Relaxed structures from a DFT study of these cases:
- In in place of one Mo atom 0.1 Å below the Mo/Si-terminated tetragonal MoSi2(110) surface
- In in place of one Mo atom 2.3 Å below the Mo/Si-terminated tetragonal MoSi2(110) surface
- In in place of one Mo atom 4.6 Å below the Mo/Si-terminated tetragonal MoSi2(110) surface

They can include metastable forms, forms that only their symmetry keeps from distorting, and reference structures, such as a clean host or a free molecule. Many lattices were held, and may come from another functional. Learned potentials proposed many of the starting structures, and made any amorphous part.

A slab (1 In, 17 Mo and 36 Si atoms), relaxed in rev-vdW-DF2 with the first 18 atoms held:
54
Lattice="7.8727 0 0 -3.9298 6.8142 0 0 0 24.9" pbc="T T F"
Si -0.647 1.121 5.5
Mo 1.969 1.136 5.5
Si 4.585 1.15 5.5
Mo -1.965 3.407 5.5
Si 0.651 3.421 5.5
Si 3.292 3.393 5.5
Si -3.283 5.693 5.5
Si -0.642 5.664 5.5
Mo 1.974 5.678 5.5
Mo 0 0 7.773
Si 2.616 0.014 7.773
Si -1.318 2.286 7.773
Si 1.322 2.257 7.773
Mo 3.938 2.271 7.773
Si -2.612 4.529 7.773
Mo 0.004 4.543 7.773
Si 2.62 4.557 7.773
Si 1.327 6.8 7.773
Si -0.647 1.123 10.045
Mo 1.966 1.134 10.038
Si 4.586 1.149 10.046
Mo -1.962 3.409 10.038
Si 0.651 3.419 10.045
Si 3.291 3.394 10.046
Si -3.281 5.691 10.045
Si -0.644 5.665 10.045
Mo 1.973 5.678 10.05
Mo 0.012 0.007 12.319
Si 2.626 0.014 12.309
Si 1.327 2.266 12.309
Mo 3.938 2.271 12.303
Si 6.549 2.276 12.309
Mo -0.009 4.535 12.319
Si 2.625 4.548 12.336
Si 5.25 4.528 12.309
Si 1.321 6.809 12.336
Si -0.647 1.124 14.589
Mo 1.989 1.146 14.579
Si 4.574 1.167 14.643
Si 0.65 3.417 14.589
Si 3.301 3.374 14.642
Mo 5.887 3.395 14.58
Si -3.28 5.69 14.589
Si -0.646 5.665 14.588
Mo 1.973 5.678 14.576
Mo 0.01 0.005 16.728
Mo -0.006 4.536 16.727
Si 1.244 2.231 16.841
Si -1.234 2.31 16.841
Si -2.55 4.584 16.842
Si -1.377 6.769 16.84
Si 2.576 4.631 16.874
Si 1.369 6.725 16.875
In 3.94 2.271 17.984

A slab (1 In, 17 Mo and 36 Si atoms), relaxed in rev-vdW-DF2 with the first 18 atoms held:
54
Lattice="7.8727 0 0 -3.9298 6.8142 0 0 0 24.9" pbc="T T F"
Si -0.647 1.121 5.5
Mo 1.969 1.136 5.5
Si 4.585 1.15 5.5
Mo -1.965 3.407 5.5
Si 0.651 3.421 5.5
Si 3.292 3.393 5.5
Si -3.283 5.693 5.5
Si -0.642 5.664 5.5
Mo 1.974 5.678 5.5
Mo 0 0 7.773
Si 2.616 0.014 7.773
Si -1.318 2.286 7.773
Si 1.322 2.257 7.773
Mo 3.938 2.271 7.773
Si -2.612 4.529 7.773
Mo 0.004 4.543 7.773
Si 2.62 4.557 7.773
Si 1.327 6.8 7.773
Mo 1.975 1.139 10.046
Si 4.591 1.147 10.041
Mo -1.965 3.407 10.025
Si 0.651 3.415 10.042
Si 3.292 3.399 10.041
Si -0.648 5.667 10.042
Mo 1.969 5.676 10.046
Si -0.646 1.121 10.058
Si -3.283 5.694 10.058
Mo 0 0 12.333
Si 5.253 0.009 12.321
Si -1.328 2.304 12.308
Si 1.305 2.272 12.321
Mo 3.927 2.265 12.296
Si -2.601 4.51 12.308
Mo 0.017 4.55 12.297
Si 2.639 4.542 12.321
Si -1.309 6.806 12.321
Mo 1.949 1.124 14.549
Mo 1.995 5.691 14.548
Si 4.512 1.094 14.624
Si 3.207 3.358 14.624
Si 0.738 3.457 14.624
Si -0.568 5.721 14.624
Si -0.615 1.068 14.658
Si -3.313 5.746 14.658
In -1.963 3.407 15.087
Mo 0.001 0.001 16.845
Mo 3.915 2.258 16.796
Mo 0.03 4.557 16.796
Si 2.599 0.01 16.914
Si 1.31 2.245 16.912
Si 2.635 4.57 16.914
Si 1.345 6.805 16.913
Si 6.584 2.233 17.59
Si -2.64 4.581 17.59

A slab (1 In, 17 Mo and 36 Si atoms), relaxed in rev-vdW-DF2 with the first 18 atoms held:
54
Lattice="7.8727 0 0 -3.9298 6.8142 0 0 0 24.9" pbc="T T F"
Si -0.647 1.121 5.5
Mo 1.969 1.136 5.5
Si 4.585 1.15 5.5
Mo -1.965 3.407 5.5
Si 0.651 3.421 5.5
Si 3.292 3.393 5.5
Si -3.283 5.693 5.5
Si -0.642 5.664 5.5
Mo 1.974 5.678 5.5
Mo 0 0 7.773
Si 2.616 0.014 7.773
Si -1.318 2.286 7.773
Si 1.322 2.257 7.773
Mo 3.938 2.271 7.773
Si -2.612 4.529 7.773
Mo 0.004 4.543 7.773
Si 2.62 4.557 7.773
Si 1.327 6.8 7.773
Si 4.59 1.143 9.963
Si 3.288 3.4 9.963
Mo 1.962 1.131 10.056
Si 7.215 1.131 10.059
Mo -1.958 3.411 10.056
Si 0.662 3.412 10.059
Si -0.645 5.679 10.059
Mo 1.974 5.678 10.067
Si 4.592 5.678 10.059
Mo 0.017 4.55 12.34
Mo 3.931 6.807 12.34
Si 1.23 2.225 12.362
Si -1.225 2.317 12.362
Si -2.538 4.593 12.362
Si 2.582 4.624 12.373
Si 1.365 6.733 12.373
Si -1.388 6.764 12.362
In 3.938 2.271 12.526
Mo 1.984 1.144 14.616
Mo 5.893 3.398 14.616
Mo 1.974 5.678 14.632
Si -0.647 1.129 14.693
Si 0.652 3.413 14.693
Si -3.277 5.688 14.693
Si -0.648 5.668 14.693
Si 4.612 1.104 14.928
Si 3.266 3.438 14.928
Mo 0.022 0.013 16.811
Mo -0.018 4.53 16.811
Mo 3.938 2.271 16.946
Si 2.594 0.02 17.016
Si 1.317 2.235 17.017
Si -1.312 2.308 17.015
Si -2.59 4.522 17.016
Si 2.59 4.609 17.07
Si 1.357 6.748 17.071
